| compound | case | functional | remark | IR intensity per cell from the dynamic dipole normal to the surface [km/mol] |
|---|---|---|---|---|
| α-cristobalite SiO2(101) with 4.9 single silanols per nm² | band of the O-H stretch of weakly hydrogen-bonded OH bonded to Si (the lower in wavenumber of 2 such; 2 modes per cell) at the reacting site before the step O-H* + SiMe3(NC4H8) → O-SiMe2(NC4H8)* + CH4, 1.6 nm² cell | rev-vdW-DF2 | not checked against measurements | 33 |